Computed values

DD-RSH-CAM predicts that ZnIn2GeO6 (space group No. 148) has a calculated minimum direct band gap of 4.396 eV. GGA-PBEsol predicts that wurtzite BeO (space group P63mc) (-1% biaxial strain in the (10-10) plane) has a min. optical phonon freq. at Γ (imag. as negative) of 323.2 1/cm, an average high-frequency dielectric constant of 3.120 and a direction-averaged n(0) of 1.766. Experiment gives unstrained BeO (P63mc) an electronic permittivity of 2.95 (square of refractive index). Experiment gives unstrained BeO (hexagonal, P63mc) a refractive index of 1.72 (at 589 nm). HISS gives Mo6BGe2 (space group P-31m) a calculated E_gap of 0.00 eV. HSE06 hybrid DFT predicts that Zn3SSeTe (space group No. 44) has a highest zone-center phonon frequency of the computed cell of 279.5 1/cm. PET-OMat-S (machine-learned potential) predicts that the Ti-Pd-Ni-Al compound Ti2PdNi3Al2 (space group No. 115) has a bulk modulus B of 160 GPa. r2SCAN meta-GGA gives K4Be4AsP3 (space group No. 44) an average volume per atom of 21.2 Å^3/atom. GGA-PBEsol predicts that half-Heusler YNiBi (space group F-43m) (remark: without LO-TO splitting) has an ω_max(Γ) of 185 1/cm. DD-r2SCANH gives the magnesium copper aluminum selenide Mg2CuAlSe4 (space group No. 121) (-3% (100) biaxial strain) a calculated E_gap of 3.33 eV. PET-MAD-S 1.6 (machine-learned potential) predicts that wurtzite aluminum arsenide has a mean κ_lat (T = 300 K) of 88.88 W/(m·K), a lattice thermal conductivity perpendicular to the c axis at 300 K of 88.44 W/(m·K), a κ_ph ∥ c at 300 K of 89.77 W/(m·K) and an isotropic average of the lattice thermal conductivity tensor at 300 K in the absence of isotopic disorder of 88.88 W/(m·K). Experimentally, AlAs (F-43m) has a thermal conductivity of 0.8 W/(cm K) (300 K). Experimentally, AlAs (sphalerite, F-43m) has a thermal conductivity of 84 W/(m K) (300 K). Experimentally, AlAs (zincblende, F-43m) has a thermal conductivity of 0.8 W/(cm K). HISS gives TiHfCN (space group No. 25) an electronic DOS in a window of about ±0.2 eV centered on the Fermi energy of 0.298 states/eV per atom and a mean magnitude of the group velocity on the Fermi surface of 4.437 10⁵ m/s. r2SCAN meta-GGA predicts that Ca4AsSeSCl (space group No. 119) (remark: doubtful) has an effective mass of electrons of 0.42 m_0. SOGGA predicts that AlB2P3 (space group No. 156) (at 8 GPa) has an average volume per atom of 13.2 Å^3/atom.